rev-vdW-DF2//r2SCAN+rVV10 run on non-crystalline Al2O3 with 7.2 F atoms per square nanometre, reaction Al* + F* + SiH4(g) → AlH* + SiH3F(g) at a top Al atom (originally bonded to 2 O and 2 F), 1.11 nm² cell (remark: not checked against measurements; one patch of a glass that a learned potential made; the surface is metastable, as it has a lower form) finished: energy change on ligand uptake = 0.58 eV
RPBE//r2SCAN+rVV10 run on amorphous HfO2 with 6.7 F per nm², reaction Hf(CO)* + CO(g) → Hf(CO)2* at a top Hf atom (originally bonded to 5 F and 1 O), 1.19 nm² cell (remark: not checked against measurements; a state may be metastable; one patch of a glass that a learned potential made; the surface is metastable, as it has a lower form) finished: energy change on ligand uptake = 0.36 eV
r2SCAN+rVV10 run on α-AlF3(01-12) with one added AlF3 unit, reaction Al(acac)* + F* + Hacac(g) → Al(acac)2* + HF(g) at the added Al atom (originally bonded to 5 F), 1.92 nm² cell (remark: not checked against measurements; a state may be metastable) finished: energy change on ligand uptake = -0.58 eV
rev-vdW-DF2//r2SCAN+rVV10 run on pristine wurtzite ZnO(10-10), reaction Zn(OiPr)* + iPrOH(g) → Zn(OiPr)2* + H* (on O) at a top Zn atom (originally bonded to 3 O), 1.34 nm² cell (remark: not checked against measurements) finished: energy change on ligand uptake = -1.41 eV
ωB97M-V//r2SCAN+rVV10 run on bare β-Ga2O3(010), reaction GaCl3(CO)* + CO(g) → GaCl3(CO)2* at a top Ga atom (originally bonded to 3 O), 1.37 nm² cell (remark: not checked against measurements; a state may be metastable; the surface is metastable, as it has a lower form) finished: energy change on ligand uptake = -0.32 eV
r2SCAN+rVV10 run on fluorinated monoclinic ZrO2(-111), with 18.0 F per nm², reaction Zr(acac)3* + F* + Sn(acac)2(g) → Zr(acac)4* + SnF(acac)(g) at a top Zr atom (originally bonded to already come out onto the surface, 6.4 Å from its site, and has 6 F), in a rebuilt form of the surface, 1.33 nm² cell (remark: not checked against measurements; a state may be metastable; crowded by its periodic images; includes a rearrangement of the surface; the surface has many rebuilt forms, and lower ones may exist; the surface is metastable, as it has a lower form) finished: energy change on ligand uptake = 0.53 eV
r2SCAN+rVV10 run on bare bixbyite In2O3(111), reaction In(dmae)2* + Hdmae(g) → In(dmae)3* + H* (on O) (dmae = 2-dimethylaminoethoxide) at a top In atom (originally bonded to 5 O), 1.78 nm² cell (remark: not checked against measurements; a state may be metastable; crowded by its periodic images; the last uptake includes an O atom's return to its site) finished: energy change on ligand uptake = -0.98 eV
ωB97M-V//r2SCAN+rVV10 run on (110)-oriented MgF2 surface, reaction Mg* + TMEDA(g) → Mg(TMEDA)* (TMEDA = tetramethylethylenediamine) at a top Mg atom (originally bonded to 5 F), 1.58 nm² cell (remark: not checked against measurements) finished: energy change on ligand uptake = -2.27 eV
RPBE//r2SCAN+rVV10 run on HfF4(100) carrying one additional HfF4 formula unit, reaction Hf(acac)3* + F* + Sn(acac)2(g) → Hf(acac)4* + SnF(acac)(g) at the added Hf atom (originally bonded to 6 F), 1.52 nm² cell (remark: not checked against measurements; a state may be metastable; crowded by its periodic images) finished: energy change on ligand uptake = 0.73 eV
ωB97M-V//r2SCAN+rVV10 run on (100)-oriented HfF4 surface, reaction Hf* + F* + iPrOH(g) → Hf(OiPr)* + HF(g) at a top Hf atom (originally bonded to 6 F), 1.52 nm² cell (remark: not checked against measurements) finished: energy change on ligand uptake = -0.20 eV
HSE06-D3(BJ)//r2SCAN+rVV10 run on clean (0001)-oriented surface of La2O3 in the hexagonal phase, reaction La* + Hacac(g) → La(acac)* + H* (on O) at a top La atom (originally bonded to 6 O), 1.20 nm² cell (remark: not checked against measurements) finished: energy change on ligand uptake = -2.06 eV
RPBE//r2SCAN+rVV10 run on CoCl2(10-14) carrying one additional CoCl2 formula unit, reaction Co* + CO(g) → Co(CO)* at the added Co atom (originally bonded to 4 Cl), 1.49 nm² cell (remark: not checked against measurements; its electronic state is in doubt) finished: energy change on ligand uptake = -0.97 eV
ωB97M-V//r2SCAN+rVV10 run on (0001)-oriented LaF3 surface, reaction LaCl* + F* + HCl(g) → LaCl2* + HF(g) at a top La atom (originally bonded to 9 F), 1.33 nm² cell (remark: not checked against measurements) finished: energy change on ligand uptake = -0.17 eV
ωB97M-V//r2SCAN+rVV10 run on (110)-oriented ZnF2 surface, reaction Zn* + F* + SiCl4(g) → ZnCl* + SiFCl3(g) at a top Zn atom (originally bonded to 5 F), 1.65 nm² cell (remark: not checked against measurements) finished: energy change on ligand uptake = -0.81 eV
RPBE//r2SCAN+rVV10 run on a-AlOF, reaction AlH2* + F* + H2(g) → AlH3* + HF(g) at a top Al atom (originally bonded to 4 F and 2 O), in a rebuilt form of the surface, 1.39 nm² cell (remark: not checked against measurements; a state may be metastable; one site of one small amorphous model) finished: energy change on ligand uptake = 2.85 eV
RPBE//r2SCAN+rVV10 run on clean CuO(111) slab, reaction Cu* + HCOOH(g) → Cu(HCOO)* + H* (on O) at a top Cu atom (originally bonded to 3 O), 1.39 nm² cell (remark: not checked against measurements; its electronic state is in doubt; r2SCAN+rVV10 distorts this crystal's cell) finished: energy change on ligand uptake = -0.97 eV